{"formula": "lutetium-doped HfO2 in the polar Pca2_1 phase, Lu on 18.8% of cation sites with compensating V_O on 4.69% of O sites", "case": "no applied stress, random alloy modelled by one Hf26Lu6O61 SQS, single-domain, axis convention: 1 the longest axis, 3 parallel to P on the fluorite-referenced branch", "xc": "r2SCAN+rVV10", "remark": "not checked against measurements; the polar phase is strongly distorted; a more distorted form of the stress-free polar phase is lower", "piezoelectric charge constant d33 [pm/V]": 0.8, "piezoelectric charge constant d31 [pm/V]": 4.7, "piezoelectric charge constant d32 [pm/V]": -1.9, "piezoelectric charge constant d15 [pm/V]": 8.1, "piezoelectric charge constant d24 [pm/V]": 17.2, "substrate-clamped piezoelectric response d33,f along c [pm/V]": 1.25}
{"formula": "gas-phase reaction B(nPr)3 → BH(nPr)2 + propene", "xc": "CCSD(T)//ωB97M-V", "remark": "the same calculation in ωB97M-V missed its lab check", "ΔH^‡(298 K), single step [kJ mol⁻¹]": 120.8}
{"formula": "amorphous InGaZnO4 cooled from the melt at 270 K/ps", "case": "O atom (neighbours Ga at 1.98 Å (which has 5 O), In at 2.07 Å (4 O), In at 2.08 Å (5 O); 3.18 Å from the defect) at an O vacancy (charge +2; the missing O was bonded to 2 In, 1 Ga and 1 Zn; nearest metals In at 2.3 Å, Zn at 2.5 Å, In at 3.0 Å, Ga at 3.3 Å and Ga at 3.4 Å)", "xc": "r2SCAN ΔSCF", "remark": "not checked against measurements; a learned potential made the glass; includes a lasting rearrangement of the glass; without the cell's charged background, about 0.2 eV higher per unit of positive charge", "O 1s binding energy relative to the average for oxygen in the defect-free film [eV]": -0.05}
{"formula": "zinc-blende Ge0.5Si0.5", "case": "I on the Ge site", "xc": "r²SCAN", "remark": "this charge state isn't settled", "minimum I–Si interatomic distance in charge state -1 [Å]": 2.64, "I off-site displacement, q = -1 [Å]": 0.11}
{"formula": "lanthanum-doped wurtzite AlN (16.7% of cation sites) with dopants only in alternate basal planes", "case": "fully relaxed Al40La8N48 supercell, single-domain", "xc": "DFT-LDA", "remark": "the same calculation in r2SCAN+rVV10 missed its lab check", "piezoelectric charge constant d33 [pm/V]": 6.2, "piezoelectric charge constant d31 [pm/V]": -3.0, "piezoelectric charge constant d15 [pm/V]": -10.0, "substrate-clamped piezoelectric response d33,f along c [pm/V]": 4.19}
{"formula": "zircon-type hafnium orthosilicate", "case": "complex of the H interstitial and a vacancy on the Si sublattice, charge -3, atom: O with 2 Hf at 1.92 to 2.01 Å, 1.7 Å from the defect", "xc": "r²SCAN", "ground-state partial charge on oxygen from Bader analysis [e]": -1.20, "change in O Bader charge relative to the perfect crystal [e]": 0.28}
{"formula": "H-covered Si(001)-2×1", "case": "reaction H* + H* → H2(g) (recombinative desorption) at the two atoms of one dimer (Si-H and C-H), 2.36 nm² cell", "xc": "rev-vdW-DF2//r2SCAN+rVV10", "remark": "r2SCAN+rVV10 missed its lab check on barriers", "activation barrier [eV]": 2.91, "Ea,rev (from adsorbed products) [eV]": 0.86}
{"formula": "polar orthorhombic (Pca21) Hf0.5Zr0.5O2 with Ge on 6.25% of the cation sites", "case": "film constrained in plane to the (001) net of the polar phase, biaxially strained by -3%, own lowest-energy orientation, alloy modeled by one Hf15Zr15Ge2O64 SQS", "xc": "r2SCAN+rVV10", "average QTAIM atomic charge of Ge [e]": 2.52, "average QTAIM atomic charge of Hf [e]": 2.73, "average QTAIM atomic charge of Zr [e]": 2.69, "average QTAIM atomic charge of O [e]": -1.35}
{"formula": "diamond (carbon)", "case": "W interstitial, charge state 0, 1×10²⁰ defects per cm³", "xc": "r2SCAN + T-matrix and Boltzmann transport", "remark": "this method missed its lab check", "lattice thermal conductivity at 300 K with defect scattering from force-constant changes only (defect mass neglected) [W/mK]": 737}
{"formula": "tetragonal (P42/nmc) HfO2 with Yb on 6.25% of the cation sites and compensating vacancies on 1.56% of the O sites", "case": "stress-free, one quasi-random Hf30Yb2O63 cell", "xc": "r2SCAN+rVV10", "remark": "this method missed its lab check", "relative energy with respect to the ferroelectric Pca2_1 phase [meV per formula unit]": 43.0}
{"formula": "a free-standing (111) film of 2 cation layers cut from polar orthorhombic (Pca21) Hf0.5Zr0.5O2", "case": "polar axis c, Hf and Zr in alternate planes, with 4 H2O taken up on each face and 1 × (H⁺ taken off on the positive face and H⁺ added on the negative face) per 45 Å² cell", "xc": "one-shot HSE06 on r2SCAN+rVV10 orbitals and geometries", "remark": "not checked against measurements", "surface energy γ (mean of both faces, relative to the crystal and free H2O at 0 K) [J/m2]": -0.17, "total energy referenced to the bulk monoclinic (P21/c) crystal and isolated H2O molecules at T = 0 K [meV per cation]": -55.2, "bulk energy of the parent phase with respect to monoclinic P21/c bulk [meV per cation]": 66.1, "E_ads(H2O) per cell vs. the bare slab (negative = favourable) [eV]": -7.705}
{"formula": "amorphous In-Ga-Zn-O (In:Ga:Zn = 3:2:1)", "case": "O atom (bonded to 1 In and 2 Ga; 2.86 Å from the defect) at an O vacancy (charge 0; the missing O was bonded to 2 In and 1 Ga; nearest metals In at 1.8 Å, In at 2.3 Å, Ga at 2.6 Å, Ga at 3.0 Å and Ga at 3.3 Å)", "xc": "r²SCAN", "remark": "such values missed their lab check; a learned potential made the glass; it may ionize in a larger cell", "C_Q (e²qQ/h) of ¹⁷O [MHz]": 5.79, "η (EFG)": 0.29}